Computed values

Calculations on a Zn atom (bonded to 4 O; 2.75 Å from the defect) at interstitial H (charge -1; as H on metal; nearest metals In at 1.8 Å, Zn at 2.5 Å, Zn at 2.6 Å, Zn at 2.7 Å and Zn at 3.2 Å) in indium zinc oxide (amorphous, 1 In per 3 Zn) with r²SCAN (remark: such values missed their lab check; a learned potential made the glass; usually not the lowest form at this charge) yield a C_Q (e²qQ/h) of ⁶⁷Zn of -21.4 MHz and an asymmetry ηQ of the quadrupole coupling tensor of 0.74.
Calculations on the reaction IrCl(CO)3* → Ir(CO)3* + Cl* on Ir(111) precovered with 21.3 B per nm² (1.03 nm² cell) with harmonic transition-state theory on r2SCAN+rVV10//rev-vdW-DF2 (remark: the same calculation in rev-vdW-DF2 missed its lab check on clean surfaces' barriers; the surface itself rearranges; the layer rearranges into a higher form than its reference, and a lower one may exist; the search may have missed a lower arrangement of the layer; no saddle, as the path falls straight to the products; may be too fast, as any rise to the separated fragments isn't counted) yield a log10 of the reaction probability per gas-surface collision at 300 °C of 0.0.
Calculations on gaseous InF(NH2)2 (name: diamidofluoroindium) with binary-encounter-Bethe (BEB) theory on Hartree-Fock orbitals with an ωB97M-V threshold (remark: this method missed its lab check) yield a peak electron-impact TICS of 9.54 Å².
Calculations on an O atom (bonded to 3 In; 3.15 Å from the defect) at an O vacancy (charge +2; the missing O was bonded to 3 In; nearest metals In at 2.0 Å, In at 2.5 Å, In at 3.4 Å, In at 3.5 Å and In at 3.7 Å) in indium zinc oxide (amorphous, 2 In per 1 Zn) with HSE06 on r2SCAN geometries (remark: such values missed their lab check; a learned potential made the glass) yield a ¹⁷O quadrupole coupling C_Q (eQV_zz/h) of 5.67 MHz.
With HISS + transition-state theory with r2SCAN prefactors, we obtain for interstitial H in amorphous SnO2 (156-atom sample no. 3) (remark: a learned potential made the glass; the activation energy is too high, to judge by measurements on In-Ga-Zn oxides) an activation energy for defect diffusion (charge +1, 100–400 °C) of 1.18 eV and an Arrhenius pre-exponential of the diffusivity as log10(D0 in cm²/s), q = +1, T = 100–400 °C of -2.7.
With r²SCAN, we obtain for the 108 O atoms in indium gallium oxide (amorphous, 3 In per 1 Ga) (quenched sample no. 8, free of defects) (remark: such values missed their lab check; a learned potential made the glass) a mean absolute ¹⁷O NQCC (C_Q) over all O nuclei of 3.34 MHz, a mean abs(C_Q) of ¹⁷O (44 sites, O–metal CN = 3) of 4.68 MHz and a mean abs(C_Q) of ¹⁷O (63 sites, O–metal CN = 4) of 2.36 MHz.
Calculations on Al on Ge's site next to Al on Ge's site in α-quartz GeO2 [P3121] (charge -1, spin 1/2, about C1 symmetry, nucleus: O with 1 Ge at 1.71 Å and 1 Al at 1.73 Å, 2.73 Å from the atom with the most spin) with r2SCAN on HSE06 geometries (remark: in a test radical the isotropic part was over 25% off the all-electron value) yield a ¹⁷O hyperfine coupling (Axx + Ayy + Azz)/3 of -12.7 MHz and a uniaxial hyperfine constant b of the oxygen-17 nucleus (A∥ = a + 2b) of -12.5 MHz.
Calculations on KTaO3 [Pm-3m] (cubic perovskite phase, pure shear stress on the (001) plane in the [110] direction) with r²SCAN yield an elastic strain energy per atom at a shear strain of 1.4% of 0.8 meV per atom and an elastic strain energy per atom at a shear strain of 3.5% of 5.2 meV per atom.
With optB88-vdW//rev-vdW-DF2, we obtain for IrF6 adsorbed on Si-terminated IrSi(011) (axes b < a < c) precovered with 7.6 Cl per nm² (1.57 nm² cell) (remark: the same calculation in rev-vdW-DF2 missed its lab check on clean surfaces) an Ead (negative = bound) of -2.60 eV.
With RPBE, we obtain for an As_2O≡Ga• centre near the interface of Al2O3 on cation-terminated In0.5Ga0.5As(001) (0.5 Å into the In0.5Ga0.5As from interface 1, the upper cation-terminated (001) face of In0.5Ga0.5As against Al2O3, total charge 0, reaction: Ga• + HF → Ga-F + H) (remark: one path at one site in one model; an end point may not be fully relaxed; not checked against measurements) a reaction energy from isolated reactants to isolated products of 0.98 eV.
Calculations on the K_i-Mg_Si associate in alpha-quartz SiO2 [P3_221] (charge 0, spin 1/2, about C1 symmetry, nucleus: O with 1 Si at 1.63 Å and 1 Mg at 1.88 Å, with the most spin) with HSE (remark: HSE06, which gave the structure, may spread the hole too far) yield a PAW-sphere p spin population of the atom of 0.494 electrons.
Calculations on the recoil ejection of Hf from the surface of monoclinic HfO2(-111) hydroxylated with 2.3 nm⁻² terminal OH and 2.3 nm⁻² bridging OH (Hf atom 2.28 Å below the topmost atom, with 6 Hf-O bonds to the surface, recoil along the outward surface normal, 1.31 nm² cell, 0 K) with r2SCAN molecular dynamics (remark: not checked against measurements; it probably comes clear as an ion, and the cost of making it neutral is counted; may be off, as the trajectory didn't conserve energy well; it passes close to another atom; a weaker kick sends it skimming sideways, and might free it in the end; from the kinematics of one elastic head-on hit from behind, so not a sputtering threshold) yield a minimum incident He ion energy to reach the recoil threshold of 251 eV, a minimum incident Ne ion energy to reach the recoil threshold of 59.0 eV, a minimum incident Ar ion energy to reach the recoil threshold of 36.0 eV, a minimum incident Kr ion energy to reach the recoil threshold of 24.7 eV, a minimum incident Xe ion energy to reach the recoil threshold of 22.0 eV and a lowest primary electron energy able to impart the threshold recoil of 921 keV.
Calculations on the ligand transfer F* + SiCl3(CH3) → Cl* + SiFCl2(CH3), which hands Cl to a top Mg atom (originally bonded to 5 F) on MgF2(110) (in-plane supercell area: 1.58 nm2) with r2SCAN+rVV10 (remark: not checked against measurements; the ligand ends on another atom) yield an overall reaction energy, separated reactants to separated products of -0.17 eV and an energy of the desorbed gaseous product relative to its adsorbed state of 0.53 eV.
Calculations on polar Pca2₁ Hf0.5Zr0.5O2 with cation-site Al and anion-site Cl fractions of 6.25% and 3.12% respectively (stress-free, single Hf15Zr15Al2O62Cl2 special quasirandom structure, lowest-barrier path found without constraints for polarization reversal in 32 formula units) with r2SCAN+rVV10 yield an average volume per cation in the transition-state structure of 34.26 Å3 and a calculated bandgap (at the transition state) of 4.60 eV.
With r2SCAN+rVV10, we obtain for the reaction N-SiH(NMe2)2* + N → N-Si(NMe2)2* + NH (hydrogen abstraction by a radical; following N-H* + SiH(NMe2)3 → N-SiH(NMe2)2* + HNMe2; the grafted Si is bonded to one NH of the surface) on (0001) face of β-Si3N4 bearing 6.0 NH2 and 6.0 NH per 100 Å² (computational cell spanning 1.50 nm^2) a TS bond length of the new N-H bond of 1.28 angstrom, a TS bond length of the scissile Si-H bond of 1.80 angstrom and a TS imaginary frequency (lower bound) of 1192 cm⁻¹.
Calculations on a Ga atom (bonded to 6 O at 1.86 to 2.15 Å) in indium gallium oxide (amorphous, 1 In per 5 Ga) (quenched sample no. 7, free of defects) with r²SCAN (remark: such values missed their lab check; a learned potential made the glass) yield a C_Q(⁷¹Ga) of -25.5 MHz and an asymmetry ηQ of the quadrupole coupling tensor of 0.37.
With rev-vdW-DF2, we obtain for the reaction (EtCp)* → CH3CH2CCHCHCHCH* on Co/Si-terminated CoSi2(110) a length of the breaking C-C bond at the TS of 2.11 angstrom, a modulus of the imaginary harmonic frequency of the transition structure on a rigid slab of 306 cm⁻¹, a q_ads(TS), net Bader charge of -1.54 e and a change in forward activation energy on including zero-point energy of -0.07 eV.
Calculations on an O atom (neighbours Ga at 1.86 Å (which has 4 O), Ga at 1.89 Å (4 O), Zn at 1.97 Å (4 O)) in gallium zinc oxide (amorphous, 1 Ga per 1 Zn) (quenched sample no. 8, free of defects) with HSE06 ΔSCF on r2SCAN geometries (remark: not checked against measurements; a learned potential made the glass) yield an O 1s core-level shift (CLS) from the mean O binding energy in the pristine film of 0.42 eV.
Calculations on the H_i-V_Si associate in 3C-SiC (3C polytype, charge -1, C3v symmetry, local vibrational mode: the highest of 2, mainly a stretch of C-H) with r²SCAN yield a wave number within the harmonic approximation of 3005 cm⁻¹, a harmonic vibrational frequency of the deuterated defect (H → D) of 2203 cm⁻¹ and a harmonic LVM frequency ω with ¹³C instead of ¹²C at one C neighbor 1.10 Å from the defect H atom of 2996 cm⁻¹.
Calculations on Ga_Si near the SiO2/Al0.25Ga0.75N polar-face interfaces (5.8 Å into the amorphous SiO2 from interface 2, the N face, (000-1), of Al0.25Ga0.75N against SiO2, at a site bonded to 4 O, Fermi level at the VBM of Al0.25Ga0.75N, against α-Ga and Si) with HISS (remark: one site in one model; includes a wider rearrangement of the stack; not converged with the cell's size; a hybrid's energy for a metal is a doubtful reference; not checked against measurements) yield an E_form(q = +2) of 3.58 eV.
With DLPNO-CCSD(T)/CBS//B3LYP-D4 plus ωB97M-V/SMD solvation, we obtain for Al–P bond oxidation in Al(OH)2(H2O)-PH2 (AlP cluster model) by aqueous H2O2 (1 M etchant, 3 extra explicit solvent waters, competing path to the lowest found, oxidation in multiple steps) (remark: this method missed its lab check; the metal has fewer neighbors than in many solids, so may react far more easily than its film; the metal may hold too few waters; ωB97M-V's barriers on metals are below measured ones) a Δ‡G at 25 °C (greatest increase from the reactants or any preceding local minimum) of 60.3 kJ mol⁻¹.
With LAK with a full core hole on r2SCAN geometries, we obtain for an O atom (neighbours Ga at 1.85 Å (which has 4 O), Zn at 1.88 Å (4 O), Zn at 1.91 Å (4 O)) in amorphous Ga-Zn oxide (Ga:Zn = 1:5) (defect-free, quenched sample 2, 1 eV broadening, energy scale calibrated to ZnO's measured peak) (remark: such values missed their lab check; a learned potential made the glass) an onset energy of the oxygen K-edge NEXAFS spectrum at the 0.25 Mb level of 531.87 eV, an O K-edge XAS intensity-weighted average energy (IWAE, 528–548 eV) of 538.67 eV, an energy position of peak 1 of 3 in the O K-edge X-ray absorption near-edge structure of 535.2 eV, an energy of the 2nd of 3 maxima in the oxygen K-edge X-ray absorption spectrum of 538.7 eV and an energy position of peak 3 of 3 in the O K-edge absorption spectrum of 542.8 eV.
Calculations on the N_O-La_Zr associate in zircon-type ZrSiO4 (charge 0, spin 1, about Cs symmetry, nucleus: O with 1 Si at 1.61 Å, 1 Zr at 2.16 Å and 1 La at 2.34 Å, 2.76 Å from the atom with the most spin) with r2SCAN on HSE06 geometries (remark: the ground state is unsure) yield a quadrupolar coupling constant χ of oxygen-17 of -2.84 MHz and a Voronoi spin population of the atom of 0.015 electrons.
Calculations on an unsupported (001) nanosheet comprising 3 cationic layers of orthorhombic Pca21-ZrO2 (polar axis: c, adsorbates: none) with one-shot HSE06 on r2SCAN+rVV10 orbitals and geometries (remark: not checked against measurements) yield an energy of the parent bulk crystal relative to the bulk monoclinic (P21/c) phase of 62.4 meV per cation.
With ωB97M-V//ωB97X-D3(BJ) (ωB97X-V for some structures), we obtain for the gas-phase protolysis Ni(dmap)2 + CH3OH → Ni(CH3O)(dmap) + Hdmap (Hdmap: 1-dimethylamino-2-propanol, dmap: 1-dimethylamino-2-propoxide) (remark: this method missed its lab check on activation energies; the saddle lies below the separated products) a Δ‡H at 298 K (triplet PES, referenced to separated reactants) of -37.8 kJ mol⁻¹.
Calculations on the reaction SiH2I2(g) → SiH2I* + I* (dissociative adsorption; the two halves go to facing atoms of two dimer rows) at whichever two nearby dimer atoms give the lowest path (bare Ge and bare Ge) on clean Ge(001)-(2×1) (2.56 nm² simulation cell) with RPBE//r2SCAN+rVV10 (remark: not checked against measurements) yield an adsorption energy prior to reaction, negative for binding of 0.13 eV, an E(product) − E(separated reactants) of -0.79 eV and a reaction energy relative to the separated reactants, product at the best site found of -1.15 eV.
Calculations on the elementary step RuCl2(CO)3* + Zn* ⟶ RuCl(CO)3* + ZnCl* on Zn-precovered Ru(0001) at 15.7 Zn per nm² (periodic surface cell of 1.59 square nanometres) with harmonic transition-state theory on RPBE//rev-vdW-DF2 (remark: it may split as it lands; may be too fast, as any rise to the separated fragments isn't counted) yield a log10 k_fwd (s⁻¹ per site, unit coverages) at 200 °C of 11.6, a log10 k_fwd (s⁻¹ per site, unit coverages) at 300 °C of 11.9 and a log10 k_fwd (s⁻¹ per site, unit coverages) at 400 °C of 12.1.
With RPBE ΔSCF on r2SCAN+rVV10 geometries, we obtain for a C atom (bonded to 3 H and C; one of 2 alike) of intact adsorbed acetylacetone (enol) on TaN(100) (cubic, clean, distorted) (adsorption density 0.65 nm⁻²) (remark: not checked against measurements; the thin slab distorts; the surface is metastable, as it has a lower form; the slab is probably too thin, so it may be 0.4 eV off; at best metastable, as a reacted form is lower) a core-level C 1s binding-energy shift (relative to C bonded to 3 H and C in gaseous Hacac, a mean over 2 such atoms, after adding the adsorbate-free surface's work function) of -2.46 eV.
With r2SCAN-D4//ωB97X-D3(BJ), we obtain for the gas-phase reaction Al(CH3CH(CH3)O)(CH3)2 + B(OH)(OSiH3)2 → Al(OB(OSiH3)2)(CH3)2 + CH3CH(CH3)OH (second reactant: a molecular model of boron's hydroxyl; surface modeled: silica) (remark: not checked against measurements; the new group bends back onto the metal, which a surface may not allow) a ΔHr(T = 298 K) of -28.8 kJ mol⁻¹.
With HSE06+rVV10 on r2SCAN+rVV10 geometries, we obtain for one molybdenum atom on an unsupported, defect-free monolayer of 1T-SnS2 (remark: the same calculation in r2SCAN+rVV10 missed its lab check; a lower state that displaces an atom of the sheet isn't counted) an Eb at the lowest-energy site, relative to the free atom (positive = bound) of 4.14 eV.
Calculations on a Si atom (bonded to 1 O at 1.62 Å, 1 N at 1.75 Å and 2 Si at 2.30 to 2.39 Å; 1.8 Å from the defect's centre; 0.8 Å into the Si0.75Ge0.25 from the interface) at an N dangling bond (backed by two Si) (charge 0; spin moment 1 μB; 0.2 Å into the Si0.75Ge0.25 from the interface) in a stack of nitrided SiO2 on Si0.75Ge0.25(110) pseudomorphically strained to Si with HSE06 ΔSCF (remark: atoms' shifts narrowly missed their lab check; one small model of the interface; the mean of any spin-split line; the defect has rebonded away from its first site; the frozen core made Si's shifts 12% too large in test molecules) yield a Si 2p core-level shift (CLS) referenced to the same atom in the defect-free cell of 0.77 eV.
With HSE06 on r2SCAN geometries, we obtain for an O atom (bonded to 1 In and 2 Ga; 2.79 Å from the defect) at an O vacancy holding one H (charge -1; as H on metal; the missing O was bonded to 2 Ga and 2 Zn; nearest metals Ga at 1.8 Å, Zn at 2.2 Å, Ga at 2.4 Å, Zn at 3.3 Å and Ga at 3.6 Å) in non-crystalline In–Ga–Zn oxide with [In]:[Ga]:[Zn] = 1:3:2 (remark: such values missed their lab check; a learned potential made the glass; metals trap two of the electrons, and in HSE06 such forms are almost never as stable as charge +1) a ¹⁷O quadrupole coupling C_Q (eQV_zz/h) of 5.11 MHz.